Ti3AlC(001)/m-HfO2(001)/Ti3AlC(001) stack, Si on Ti's site (in the electrode's outer plane; nearest its centre are Si at 0.0 Å, C at 2.0 Å and Ti at 2.7 Å) in a stack | PBEsol on r²SCAN geometries (remark: atoms' shifts narrowly missed their lab check; one small model of the interface; atoms move off their sites; the stack's own moments are left out) | C 1s ΔBE due to the defect (initial state, single atom, r = 2.0 Å from the defect centre): 0.33 eV | Ti 2p ΔBE due to the defect (initial state, single atom, r = 2.7 Å from the defect centre): -0.05 eV | defect-induced initial-state Al 2p binding-energy shift for one atom 2.7 Å from the defect center (lower-valued of 2 site types at that distance): 0.07 eV | initial-state ΔBE(Al 2p) due to the defect (single atom, higher ΔBE of 2 site types 2.7 Å from defect center): 0.40 eV | Ti 2p ΔBE due to the defect (initial state, single atom, r = 2.8 Å from the defect centre): -0.09 eV | Al 2p ΔBE due to the defect (initial state, single atom, r = 2.8 Å from the defect centre): 0.50 eV
nitrided SiO2/4H-SiC(11-20), interstitial H (charge +1; 0.1 Å into the amorphous SiO2 from the interface; nearest its centre are H at 0.0 Å, N at 1.0 Å and Si at 2.3 Å) in a stack | PBEsol on HSE06 geometries (remark: atoms' shifts narrowly missed their lab check; one small model of the interface) | average initial-state C 1s BE shift due to the defect for 2 atoms 3.2 Å from its center: 0.55 eV | average initial-state Si 2p BE shift due to the defect for 2 atoms 3.5 Å from its center: 0.42 eV